DFT results

r²SCAN gives the CaNbO<sub>3</sub>(010) surface [Pnma] a surface energy per unit area of 1.34 J m⁻².
r²SCAN gives the Al<sub>2</sub>Cu<sub>2</sub>S<sub>3</sub>Se(101) surface [C2] a surface energy per unit area of 0.64 J m⁻².